formula, system, method, remark, binding energy Eb of the hafnium 4f7/2 level with respect to the vacuum level of the surface without adsorbates (calibrated to one measured line) [eV]
"hydroxylated monoclinic HfO2(-111), with 2.3 terminal OH and 2.3 bridging OH per nm²", "surface Hf atom (bonded to 6 O, and to F of the adsorbate; 1.6 Å below the adsorbate-free surface's top heavy atom) beside intact adsorbed SiF2, coverage 0.76 per nm²", PBEsol ΔSCF on r2SCAN+rVV10 geometries, "its lab check passed, but had no case like this; its calibration, in a metal, may not carry over; less sure for a transition metal in a compound", 21.36